First-principles data

[DFT-r2SCAN] ScZrP in P-62m, No. 189: shear modulus μ = 87.2 GPa, E = 213 GPa, Poisson's ratio ν = 0.22, theoretical density = 5.08 g/cm3, bulk modulus = 127 GPa, universal elastic anisotropy (AU) = 0.14